Calculated properties

At the PET-OMat-S (machine-learned potential) level, R-Nb2O5 [C2/m] (-1% uniaxial strain along [001]) shows a min. optical phonon freq. at Γ (imag. as negative) of 115.2 1/cm.
At the PET-MAD-S 1.6 (machine-learned potential) level, Ca2Pt3Si [R-3m] shows a min. optical phonon freq. at Γ (imag. as negative) of 75.64 1/cm.
According to DFT-HSE06, yttrium palladium phosphide (YPdP) [P6_3/mmc] ((0001) in-plane biaxial strain of +3%, no out-of-plane cell relaxation) has a min. optical phonon freq. at Γ (imag. as negative) of -26.58 1/cm.
According to rVV10, indium gallium sulfide (InGaS2) [R3m] (+1% strain along [0001], no Poisson relaxation) has a min. optical phonon freq. at Γ (imag. as negative) of 20.47 1/cm.
According to DFT-r2SCAN, MgCd2Zn3Te6 [P3m1] has a min. optical phonon freq. at Γ (imag. as negative) of 20.85 1/cm.
According to EAM (force field), intermetallic Ti3MoAl2 [P-3m1] has a min. optical phonon freq. at Γ (imag. as negative) of 100.8 1/cm.
According to DFT (LDA), cesium rubidium tin oxide (CsRbSn2O3) [R-3m] ((10-10)-plane biaxial strain: -1.6%) has a min. optical phonon freq. at Γ (imag. as negative) of 34.96 1/cm.
At the DFT-PBEsol level, MgCd3S3Se [P3m1] (4 GPa) shows a min. optical phonon freq. at Γ (imag. as negative) of 25.62 1/cm.
At the vdW-DF-C09 level, intermetallic CaLaRuCu [Amm2] shows a min. optical phonon freq. at Γ (imag. as negative) of 87.85 1/cm.
According to optB86b-vdW, L12 Pt3Ag has a min. optical phonon freq. at Γ (imag. as negative) of 121.6 1/cm.
At the vdW-DF-cx level, half-Heusler TiIrSb [F-43m] (at 2 GPa) shows a min. optical phonon freq. at Γ (imag. as negative) of 198.2 1/cm.
At the PET-OMat-S (machine-learned potential) level, AlPO4 [P2_1] ((001) in-plane biaxial strain of +2.4%, no out-of-plane cell relaxation) shows a min. optical phonon freq. at Γ (imag. as negative) of 13.08 1/cm.